Calculated properties

When TaVPt6 (Pmm2) is calculated with PET-OMAD-S (machine-learned potential), the ΔH_mix relative to VPt3 (Pmmn) and TaPt3 (Pmmn) is 4.638 meV per atom.